Simulation summary

Within HSE06 ΔSCF on r²SCAN geometries, an In atom (neighbours O at 2.10, 2.14, 2.27 and 2.44 Å; H at 1.78 Å; nearest metal Ga at 3.27 Å; 1.78 Å from the defect) at an O vacancy holding one H (charge -1; as H on metal; the missing O was bonded to 3 In; nearest metals In at 2.0 Å, In at 2.6 Å, In at 2.9 Å, Zn at 3.1 Å and In at 3.6 Å) in InGaZnO4 in a low-density amorphous state at 4.75 g/cm³ (remark: not checked against measurements; a learned potential made the glass; metals trap two of the electrons, and in HSE06 such forms are almost never as stable as charge +1; without the cell's charged background, about 0.2 eV higher per unit of positive charge) is found to have a core-level In 3d binding-energy shift (relative to its element's mean in the defect-free film) of 0.34 eV. An In atom (neighbours O at 2.13, 2.19, 2.20, 2.24 and 2.26 Å; H at 1.89 Å; nearest metal Ga at 3.23 Å; 1.89 Å from the defect) at an O vacancy holding two H (charge +2; as one H on metal and a hydroxyl; the missing O was bonded to 2 In, 1 Ga and 1 Zn; nearest metals In at 2.1 Å, Zn at 2.2 Å, In at 2.2 Å, Ga at 2.4 Å and Ga at 3.7 Å) in amorphous In-Ga-Zn oxide (In:Ga:Zn = 10:1:1) was studied in HSE06 ΔSCF on r²SCAN geometries (remark: not checked against measurements; a learned potential made the glass; without the cell's charged background, about 0.2 eV higher per unit of positive charge), where its core-level In 3d binding-energy shift (relative to its element's mean in the defect-free film) equals 0.21 eV. An In atom (with a share of the trapped electrons; neighbours O at 2.09, 2.10, 2.17, 2.21 and 2.63 Å; nearest metal In at 2.96 Å; 2.31 Å from the defect) at an O vacancy holding one H (charge -1; as H on metal; the missing O was bonded to 4 In; nearest metals In at 1.9 Å, In at 2.2 Å, In at 2.3 Å, In at 2.7 Å and Zn at 2.9 Å) in amorphous In-Zn oxide (In:Zn = 1:2) was studied in LAK ΔSCF on r²SCAN geometries (remark: not checked against measurements; a learned potential made the glass; it may ionize in a larger cell; metals trap two of the electrons, and in HSE06 such forms are almost never as stable as charge +1; without the cell's charged background, about 0.2 eV higher per unit of positive charge), where its core-level In 3d binding-energy shift (relative to its element's mean in the defect-free film) equals -0.51 eV. Within r²SCAN ΔSCF, an O monovacancy in bixbyite In2O3 (space group Ia-3) (charge +2, atom: In with 5 O at 2.09 to 2.15 Å, 2.4 Å from the defect) (remark: such values missed their lab check, which had only other elements) is found to have a core-level In 3d binding-energy shift (relative to the same site in the perfect crystal) of 1.10 eV, a core-level In 3d binding-energy shift (relative to the mean over In's sites in the perfect crystal) of 1.06 eV, an initial-state part of the In 3d shift (relative to the same site in the perfect crystal) of 1.17 eV and a final-state (screening) part of the In 3d shift (relative to the same site in the perfect crystal) of -0.07 eV. Within HSE06 ΔSCF on r²SCAN geometries, an In atom (with a share of the trapped electrons; neighbours O at 2.15, 2.19, 2.32, 2.44 and 2.61 Å; nearest metal In at 2.83 Å; 2.63 Å from the defect) at interstitial H (charge -1; as a hydroxyl; nearest metals Ga at 2.3 Å, In at 2.4 Å, In at 2.6 Å, Zn at 2.7 Å and In at 2.9 Å) in amorphous In-Ga-Zn oxide (In:Ga:Zn = 2:1:2) (remark: not checked against measurements; a learned potential made the glass; metals trap two of the electrons, and in HSE06 such forms are almost never as stable as charge +1; without the cell's charged background, about 0.2 eV higher per unit of positive charge) is found to have a core-level In 3d binding-energy shift (relative to its element's mean in the defect-free film) of -0.26 eV. Within LAK ΔSCF on r²SCAN geometries, an In atom (neighbours O at 2.10, 2.14, 2.20 and 2.28 Å; H at 1.81 Å; nearest metal Zn at 2.92 Å; 1.81 Å from the defect) at interstitial H (charge -1; as H on metal; nearest metals In at 1.8 Å, Ga at 1.9 Å, In at 2.8 Å, In at 3.0 Å and In at 3.2 Å) in amorphous In-Ga-Zn oxide (In:Ga:Zn = 3:1:1) (remark: not checked against measurements; a learned potential made the glass; usually not the lowest form at this charge; without the cell's charged background, about 0.2 eV higher per unit of positive charge) is found to have a core-level In 3d binding-energy shift (relative to its element's mean in the defect-free film) of -0.21 eV. An In atom (with a share of the trapped electrons; neighbours O at 2.18, 2.21, 2.27, 2.29 and 2.33 Å; nearest metal In at 2.88 Å; 3.69 Å from the defect) at interstitial H (charge -1; as a hydroxyl; nearest metals Zn at 2.3 Å, Zn at 2.5 Å, In at 2.8 Å, In at 2.8 Å and Zn at 2.9 Å) in amorphous phase of In-Ga-Zn-O with 3:1:2 cation stoichiometry was studied in r²SCAN ΔSCF (remark: not checked against measurements; a learned potential made the glass; it may ionize in a larger cell; metals trap two of the electrons, and in HSE06 such forms are almost never as stable as charge +1; without the cell's charged background, about 0.2 eV higher per unit of positive charge), where its core-level In 3d binding-energy shift (relative to its element's mean in the defect-free film) equals -0.71 eV. Within r²SCAN ΔSCF, an In atom (with a share of the trapped electrons; neighbours O at 2.10, 2.14 and 2.19 Å; nearest metal Ga at 2.64 Å; 2.02 Å from the defect) at an O vacancy (charge 0; the missing O was bonded to 1 In and 2 Ga; nearest metals Ga at 2.0 Å, In at 2.0 Å, Ga at 2.7 Å, Ga at 3.2 Å and In at 3.5 Å) in amorphous ternary oxide containing indium and gallium in a mole ratio of 3 to 1 (remark: not checked against measurements; a learned potential made the glass) is found to have a core-level In 3d binding-energy shift (relative to its element's mean in the defect-free film) of -0.51 eV. An In atom (bonded to 4 O at 2.12 to 2.36 Å and 1 Si at 2.65 Å; 1.9 Å from the defect's centre; 1.1 Å into the amorphous InGaZnO4 from the interface) at an O vacancy (charge 0; 0.4 Å into the amorphous SiO2 from the interface) in a stack of amorphous SiO2 on amorphous InGaZnO4 (model 2) was studied in PBEsol ΔSCF on HSE06 geometries (remark: atoms' shifts narrowly missed their lab check; one small model of the interface; includes a wider rearrangement of the stack), where its core-level In 3d binding-energy shift (relative to the mean line inside the amorphous InGaZnO4 without the defect) equals -0.02 eV, its initial-state part of the In 3d shift (relative to the mean line inside the amorphous InGaZnO4 without the defect) equals 0.02 eV and its final-state (screening) part of the In 3d shift (relative to the mean line inside the amorphous InGaZnO4 without the defect) equals -0.04 eV. Within HSE06 ΔSCF on r²SCAN geometries, a random atom in amorphous ternary oxide containing indium and gallium in a mole ratio of 1 to 1 (defect-free) (remark: not checked against measurements; a learned potential made the glass) is found to have a core-level In 3d binding-energy shift (relative to its element's mean in the defect-free film, mean over 8 sites) of -0.08 eV, a core-level In 3d binding-energy shift (relative to its element's mean in the defect-free film, lowest of 8 sites) of -0.44 eV, a core-level In 3d binding-energy shift (relative to its element's mean in the defect-free film, highest of 8 sites) of 0.51 eV, a scatter (1σ) of the core-level In 3d binding-energy shift (over 8 sites) of 0.29 eV, a core-level In 3d binding-energy shift (relative to its element's mean in the defect-free film, mean over the 3 sites where it's bonded to 5 O) of -0.03 eV and a core-level In 3d binding-energy shift (relative to its element's mean in the defect-free film, mean over the 4 sites where it's bonded to 6 O) of -0.03 eV.